{"formula": "H-covered Si(111) with one adatom bound to each topmost Si", "case": "etch step (*Si)3Si• + F2(g) → (*Si)3SiF + F(g) (the dangling bond taking F from F2), computational cell spanning 1.15 nm² in the surface plane", "xc": "rev-vdW-DF2//r2SCAN+rVV10", "remark": "r2SCAN+rVV10 missed its lab check on barriers; no saddle was found; other bonds change too; semilocal DFT tends to lower or remove radicals' barriers", "overall barrier height (greatest energy of any state above any preceding one, desorption steps included) [eV]": 3.44}
{"formula": "gas-phase reaction [Mg(iBu)2]2 → 2 Mg(iBu)2", "xc": "ωB97M(2)//PBE0-D3(BJ)", "remark": "not checked against measurements", "dissociation enthalpy at 298 K [kJ/mol]": 99.6}
{"formula": "gaseous AsOCl⁺", "case": "doublet, cation of: chlorooxoarsenic", "xc": "ωB97X-D3(BJ)", "energy of zero-point vibrations [eV]": 0.089}
{"formula": "gaseous CoBr(CO)2", "case": "name: bromodicarbonylcobalt", "xc": "ωB97M-V//ωB97X-D3(BJ)", "remark": "spin-contaminated", "Co 3d character of the added electron's orbital in the geometry-optimised anion [%]": 89, "Co 4s character of the added electron's orbital in the geometry-optimised anion [%]": 9, "root-mean-square radius of the excess electron's orbital at the optimized anion geometry [Å]": 0.9}
{"formula": "a-InGaZnO (In:Ga:Zn = 1:2:1)", "case": "Ga atom (bonded to 4 O; 3.73 Å from the defect) at an O vacancy holding two H (charge 0; as two H on metals; the missing O was bonded to 1 In, 2 Ga and 1 Zn; nearest metals Zn at 1.9 Å, Ga at 2.0 Å, In at 2.2 Å, Ga at 3.0 Å and Ga at 3.2 Å)", "xc": "r2SCAN meta-GGA", "remark": "not checked against measurements; a learned potential made the glass; includes a lasting rearrangement of the glass; with the core hole its sign may differ", "initial-state Ga 1s core-level binding energy shift relative to the Ga average in the defect-free film [eV]": 0.20, "initial-state Ga 1s core-level binding energy shift relative to the same atom in the defect-free structure [eV]": 0.00}
{"formula": "gas-phase dissociative electron attachment e⁻ + Sn(OH)(Me-amd) → Sn(Me-amd)⁻ (rearranged) + OH", "case": "Me-amd: N,N'-dimethylacetamidinato", "xc": "B2GP-PLYP-D3(BJ)//ωB97X-D3(BJ)", "remark": "not checked against measurements; a ground state's spin is unsure", "thermochemical onset at 0 K [eV]": 3.88}
{"formula": "4H-silicon carbide", "case": "v_Si-mediated Sn_Si diffusion, path: the lowest for long-range travel within one plane, charge 0", "xc": "DFT (PBEsol)", "remark": "a rival form or path lies close; the supercell may bias an open shell's anisotropy; not checked against measurements", "lowest principal value of the migration dipole tensor, P_saddle − ⟨P_ground⟩ with the ground state averaged over its orientations (positive when it dilates the lattice) [eV]": 3.8, "middle eigenvalue of ΔP = P_saddle − ⟨P_ground state⟩, with ⟨ ⟩ the average over orientations (positive for lattice expansion) [eV]": 9.2, "largest principal value of the saddle-point elastic dipole tensor relative to the orientationally averaged ground-state dipole tensor (positive for lattice expansion) [eV]": 33.2}
{"formula": "reaction MoH(Cp)* → Mo(Cp)* + H* on Mo(321)", "xc": "harmonic transition-state theory on optB88-vdW//rev-vdW-DF2", "remark": "the same calculation in rev-vdW-DF2 missed its lab check on barriers", "base-10 logarithm of the forward reaction rate constant in s⁻¹ at 200 °C": 12.0, "base-10 logarithm of the forward reaction rate constant in s⁻¹ at 300 °C": 12.2, "base-10 logarithm of the forward reaction rate constant in s⁻¹ at 400 °C": 12.4, "log10 of the reverse rate coefficient in s⁻¹ per surface site at 300 °C, for unit coverages of the reacting species": 11.2}
{"formula": "Nb2AlC MAX phase", "xc": "r2SCAN meta-GGA", "remark": "not checked against measurements", "electron-phonon interaction constant lambda": 0.350, "a-axis transport EPC constant": 0.370, "transport electron-phonon coupling constant λtr along c": 0.343, "Allen-Dynes logarithmic average phonon frequency [meV]": 26.6}
{"formula": "a-InGaZnO (In:Ga:Zn = 4:2:3)", "case": "In atom (bonded to 5 O; to 6 O without the defect; 2.41 Å from the defect) at an O vacancy (charge +2; the missing O was bonded to 2 In, 1 Ga and 1 Zn; nearest metals Zn at 2.0 Å, In at 2.3 Å, In at 2.4 Å, Ga at 2.5 Å and Ga at 2.7 Å)", "xc": "r2SCAN meta-GGA", "remark": "such values missed their lab check, which had only other elements; a learned potential made the glass; the sign means little, as η is near 1", "C_Q (e²qQ/h) of ¹¹⁵In [MHz]": -138, "quadrupole asymmetry parameter η": 0.95}
{"formula": "uncovered (0001) face of cobalt", "case": "C atom (bonded to H, O and C, and to Co of the surface) of intact adsorbed MeCHO, θ = 1.19 nm⁻²", "xc": "r2SCAN+rVV10", "d_C-H [Å]": 1.09, "d_C-O [Å]": 1.37, "C-C bond distance [Å]": 1.49, "r(C_ads–Co_surf) [Å]": 1.99, "height h above the top non-H atom of the adsorbate-free slab [Å]": 2.1}
{"formula": "a-InGaZnO4 (cooling rate 270 K/ps)", "case": "O atom (bonded to 2 In and 1 Zn; 2.46 Å from the defect) at an O vacancy holding one H (charge -1; as H on metal; the missing O was bonded to 2 In and 2 Ga; nearest metals Ga at 2.1 Å, In at 2.4 Å, Ga at 2.4 Å, In at 2.8 Å and In at 3.2 Å)", "xc": "HSE06 on r2SCAN geometries", "remark": "such values missed their lab check; a learned potential made the glass; it may ionize in a larger cell; metals trap two of the electrons, and in HSE06 such forms are almost never as stable as charge +1; includes a lasting rearrangement of the glass", "C_Q (e²qQ/h) of ¹⁷O [MHz]": 4.83}
{"formula": "an isolated pair of neutral Ca and Mo atoms", "case": "lowest electronic state found, head-on collision, by centre-of-mass energy", "xc": "scalar-relativistic r2SCAN", "remark": "not checked against measurements", "closest-approach distance at 1 eV [Å]": 2.108, "closest-approach distance at 3 eV [Å]": 1.824, "closest-approach distance at 10 eV [Å]": 1.555, "closest-approach distance at 30 eV [Å]": 1.319, "closest-approach distance at 100 eV [Å]": 1.041, "closest-approach distance at 300 eV [Å]": 0.807}
{"formula": "N2H4* on Cu(111)", "xc": "rev-vdW-DF2", "change in zero-point energy upon adsorption [eV]": 0.06, "net charge of the adsorbed species by Bader analysis [e]": 0.11, "adsorbate-induced work function change, one adsorbate per 0.9 nm² [eV]": -0.51, "highest-frequency harmonic mode of the adsorbate [cm⁻¹]": 3398}
{"formula": "gaseous Ni(allyl)", "case": "name: (allyl)nickel", "xc": "r2SCAN-D4//ωB97X-D3(BJ)", "remark": "not checked against measurements", "vertical ionization energy [eV]": 6.82, "AIE [eV]": 6.62, "EA_vert [eV]": 0.80, "adiabatic electron affinity (EA_a) [eV]": 0.79, "vertical electron detachment energy of the anion [eV]": 0.89}
{"formula": "HF/fluorinated m-ZrO2(-111) (18.0 F nm⁻²)", "case": "associative (non-dissociative) adsorption at 0.75 nm⁻²", "xc": "rev-vdW-DF2//r2SCAN+rVV10", "remark": "not checked against measurements; the surface is metastable, as it has a lower form", "adsorption energy (negative if bound) [eV]": -0.60}